Computed values

Within DFT-r2SCAN, substitutional Se on the N site (SeN) in copper(I) tetracyanoborate (P-43m) (25% Se doping) is found to have a lattice parameter a of 5.745 Å.